First-principles data

At the r2SCAN+rVV10 level, a Ni dopant on a Zn site in Zn₂SiO₄ phase II (1/8 substitution) shows a M_tot per cell of 2 Bohr magnetons and a largest local spin magnetic moment μ_spin of 1.666 Bohr magnetons.

At the r²SCAN level, a Ca dopant on a Ti site in ramsdellite TiO₂ (x_Ca = 12.5%) shows a M_tot per cell of 2 Bohr magnetons and a largest local spin magnetic moment μ_spin of 0.759 Bohr magnetons.